DFT results

the bcc Mo(110) / about 15 Å of melt-quenched TaN / bcc Mo(110) junction (the lowest in energy of 3 small samples, listed from the bottom up, close-packed rows parallel) was studied in DFT-r2SCAN (remark: a learned potential made the glass), where its net Bader charge per unit area of the lower Mo equals 3.3 e/nm², its net Bader charge of the TaN normalised by interface area equals -5.5 e/nm² and its net Bader charge per unit area of the upper Mo equals 2.1 e/nm².

the (110)_bcc//(111)_fcc Mo/Ir interphase boundary (stacking from bottom to top, 14:15 coincidence cell, strain ≤ 1.1%, close-packed rows rotated by 11° from one crystal to the next) was studied in DFT-r2SCAN (remark: an idealized interface), where its net Bader charge per unit area of the lower Mo equals 4.9 e/nm² and its net Bader charge per unit area of the upper Ir equals -4.9 e/nm².

the bcc Mo(110) / C54 TiSi2(001) junction (order: bottom to top, matched surface cells: 11:4, maximum strain: 2%, rotation of close-packed rows from the preceding crystal's: 12°, axis convention: a < b < c) was studied in DFT-r2SCAN (remark: an idealized interface), where its net Bader charge per unit area of the lower Mo equals 0.2 e/nm² and its net Bader charge per unit area on the top TiSi$_2$ equals -0.2 e/nm².

Within DFT-r2SCAN, the bcc Mo(110) / about 7 Å of melt-quenched MoO2 / bcc W(110) junction (the lowest in energy of 3 small samples, listed from the bottom up, strained by up to 0.3%, close-packed rows parallel) (remark: a learned potential made the glass; the film has reacted with the leads) is found to have a net Bader charge per unit area of the lower Mo of 5.3 e/nm², a net Bader charge of the MoO$_2$ normalised by interface area of -13.2 e/nm² and a net Bader charge per unit area of the upper W of 7.9 e/nm².

Within DFT-r2SCAN, the bcc Mo(110) / bcc W(110) junction (listed from the bottom up, strained by up to 0.3%, each crystal's close-packed rows turned from the last one's by 32°) (remark: an idealized interface) is found to have a net Bader charge per unit area of the lower Mo of 0.6 e/nm² and a net Bader charge per unit area of the upper W of -0.6 e/nm².

the (110)_bcc//(111)_fcc Mo/Rh interphase boundary (stacking from bottom to top, 9:11 coincidence cell, strain ≤ 2.2%, close-packed rows rotated by 5° from one crystal to the next) was studied in DFT-r2SCAN (remark: an idealized interface), where its net Bader charge per unit area of the lower Mo equals 4.4 e/nm² and its net Bader charge per unit area of the upper Rh equals -4.4 e/nm².

the bcc Mo(110) / Pnma Rh2Si(010) junction (listed from the bottom up, matched at 6:1 surface cells, strained by up to 2.4%, each crystal's close-packed rows turned from the last one's by 5°) was studied in DFT-r2SCAN (remark: an idealized interface), where its net Bader charge per unit area of the lower Mo equals 3.6 e/nm² and its net Bader charge per unit area on the top Rh$_2$Si equals -3.6 e/nm².

the bcc Mo(110) / about 5 Å of melt-quenched TiN / bcc Mo(110) junction (the lowest in energy of 3 small samples, listed from the bottom up, close-packed rows parallel) was studied in DFT-r2SCAN (remark: a learned potential made the glass; the film has reacted with the leads), where its net Bader charge per unit area of the lower Mo equals 2.1 e/nm², its net Bader charge of the TiN normalised by interface area equals -4.9 e/nm² and its net Bader charge per unit area of the upper Mo equals 2.8 e/nm².